monoclinic TbTiO₃F [C2/m] by DFT-r2SCAN (remark: 4f moments left out) => net magnetic moment μ 0.00 μ_B/atom
ZrSnO3 [R-3] by r2SCAN's bands fitted to HSE06's (with spin-orbit coupling) => electronic band gap used (HSE06 hybrid functional, spin-orbit effects included) 2.80 eV
Cu2Al2SeS3 [C2], (110) surface by DFT-r2SCAN => E_surf 0.57 J/m^2
trigonal HgGeTe [P3m1] by r2SCAN+rVV10 => atomic volume 27.1 Å³/atom
SrZn2Sb2 [P-3m1] by DFT-r2SCAN => B0 48 GPa
monoclinic Na₂TeO₃ [P2₁/c] by DFT-HSE06 => computed Eg 4.54 eV
rhombohedral Ca₃SnSe₄ [R3̄m], wavelength: 193 by HSE06 with independent particles => linear absorption coefficient at a wavelength of 193 nm from HSE06 hybrid-functional bands 124.07 per μm, ε∞ (HSE06-IPA) 6.64
CaTaN2 [R-3m] by r2SCAN, harmonic => lowest Γ-point optical phonon frequency (r2SCAN, negative if imaginary) 162 cm^-1, r2SCAN wavenumber of the highest optical mode at Γ excluding the non-analytical term 631 cm^-1, lowest phonon frequency at cell-doubling wave vectors from r2SCAN (negative values denote imaginary modes) 74 cm^-1, largest-magnitude imaginary frequency in the r2SCAN phonon spectrum (shown as negative, 0 if none) 0 cm^-1, maximum phonon frequency (r2SCAN) 631 cm^-1, first moment of the normalized r2SCAN phonon density of states 336 cm^-1
orthorhombic Ti₄GeN₂ [Cmcm] by DFT-r2SCAN => heat of formation -1.41 eV atom⁻¹
orthorhombic Al₅Sb₃Te₃ [Pmm2] by r2SCANh => computed Eg 1.65 eV
hexagonal YHS [P6̄m2] by DFT-r2SCAN => heat of formation -1.78 eV atom⁻¹
orthorhombic CsAlTiO₄(130) surface [Imm2] by DFT-r2SCAN (remark: may be polar) => E_surf 0.96 J/m^2
Ca2PdGa7 [P-4m2], gap: HSE06, wavelength: 193, period: 100, width: 30, height: 150 by PBEsol, with independent particles => optical constant n of the film at a wavelength of 193 nm 0.75, optical constant k of the film at 193 nm 2.11
hexagonal AgCuAl₂O₄ [P6̄m2] by DFT-r2SCAN => net magnetic moment μ 0.00 μ_B/atom
orthorhombic ordered MgTe₀.₂₅Se₀.₅S₀.₂₅ [Pmn2₁], temperature: 300 by DFT-r2SCAN => largest eigenvalue of κ_lat (r2SCAN, phonon BTE, T = 300 K) 8.57 W/m·K, r2SCAN-BTE orientationally averaged lattice thermal conductivity at room temperature in the isotopically pure limit 8.02 W/m·K, 4ph share of heat-carrying phonon scattering at room temperature in r2SCAN 9.2 %, thermal-conductivity-weighted median phonon mean free path at room temperature from r2SCAN BTE calculations 126.9 nm, κ_lat along the a axis at room temperature from the phonon Boltzmann equation in r2SCAN 7.38 W/m·K, lattice contribution to the thermal conductivity along b at room temperature (Boltzmann transport, r2SCAN meta-GGA) 7.07 W/m·K
KCuSn2 [Cmcm] by DFT-r2SCAN => calculated density 5.13 g/cm^3, E_compound − E_competing phases 27 meV atom⁻¹, E_coh 2.96 eV atom⁻¹, electronic density of states at the Fermi level N(EF) 0.23 per eV per atom
rocksalt MgSe(100) surface by DFT-r2SCAN => ionization potential 5.52 eV
monoclinic Pr₃Mg₇In₄(201) surface [C2/m] by r2SCAN+rVV10 => E_surf 1.07 J/m^2
tetragonal Dy₂Ni₂Sn [P4/mbm] by DFT-r2SCAN => shear modulus of elasticity 40 GPa, elastic modulus 104 GPa
defect chalcopyrite ZnGa₂S₄, temperature: 300 by DFT-HSE06 => lattice part of the thermal conductivity parallel to c at room temperature (Boltzmann transport theory, HSE06 hybrid DFT) 18.94 W/m·K
ThCo2Ni3 [Cmmm] by Meep, on r2SCAN => extinction ratio of the wire grid at 248 nm 27.7 dB, transmittance of the wire-grid polariser at a wavelength of 248 nm 48 %
monoclinic Ti₈C₂N₃ [C2/m] by DFT-r2SCAN => coherence length ξ of the defect-free superconductor calculated with the r2SCAN functional 1171 nm, λL (clean limit, r2SCAN) 79 nm, λ⟨ω²⟩ (r2SCAN) 626 meV², electron-phonon-coupling-weighted log-average phonon energy 33.5 meV
tetragonal CuGa₂AsTe₂ [I4̄m2] by r2SCAN+rVV10 => electron effective mass in the lightest direction 0.07 m_e, effective electron mass mn* in the direction of largest mass 0.07 m_e, CB to CB+1 separation ΔE at the CBM k-point 0.70 eV, smallest vertical gap to the next band up among states near the conduction band edge 0.62 eV, energy of the lowest opposite-spin conduction state above the conduction band minimum 0.00 eV, smallest principal effective mass of holes 0.32 m_e
tetragonal Ho₂Mg [I4/mmm] by r2SCAN+rVV10 => width of the spectral range with hyperbolic behavior 0.00 eV, chroma in the L*a*b* color space 6, lightness L* 79, a* (redness/greenness) 0.00, CIE 1976 colour parameter b* -6, minimum principal-axis plasma energy ħω_p,min 2.69 eV
orthorhombic Ba₃Pd₆Pb₅ [Immm] by DFT-r2SCAN => computed Eg 0.00 eV
ZrGe2 [Cmcm] by DFT-r2SCAN => calculated density 7.16 g/cm^3, E_compound − E_competing phases -44 meV atom⁻¹, electronic density of states at the Fermi level N(EF) 0.26 per eV per atom
tetragonal W₄Mo₅ [I4/mmm] by DFT-r2SCAN => net magnetic moment μ 0.00 μ_B/atom
orthorhombic CdBeSe₂ [Pna2₁] by PBEsol, with the gap widened to HSE06's => ε∞ (scissor-corrected to the HSE06 gap) 5.9, static dielectric constant with the band gap corrected to the HSE06 value 9.1
Ba3BiBO3 [P63/mmc], temperature: 900, bands: hse06, carriers: holes, doping: 19 by AMSET without the carriers' screening of phonons (r2SCAN's bands fitted to HSE06's, without spin-orbit coupling) => S (AMSET, p = 10¹⁹ cm⁻³, T = 900 K) 555 μV K⁻¹, AMSET-calculated p-type power factor maximized over carrier concentration at 900 K 5.1 μW/(cm K²), (S²σ)_max for hole doping along the highest-PF axis (AMSET, T = 900 K) 10.7 μW/(cm K²), thermoelectric power factor (PF) anisotropy ratio, best/worst axis, with hole doping optimized for the best axis (AMSET, T = 900 K) 4.5, dimensionless figure of merit at 900 K, optimized over hole concentration, for an assumed phonon thermal conductivity 0.39
orthorhombic MgSnN₂ [Pna2₁] by DFT-r2SCAN => piezoelectric d coefficient for hydrostatic loading 1.1 pC/N, minimum principal converse piezoelectric coefficient d with the field along the polar axis -4.3 pC/N, largest shear piezoelectric strain constant 11.2 pC/N, highest piezoelectric coupling k² for thickness-shear vibration 9.1 %
AgAsSe [Pnma] by r2SCAN+rVV10 => ωp,a 0.52 eV, plasma frequency for light polarized along b 1.48 eV, ħω_p,c 0.62 eV, largest principal value of the plasma frequency tensor 1.48 eV
tetragonal Th₅BS₄(100) surface [I4/m] by DFT-r2SCAN => E_surf 1.18 J/m^2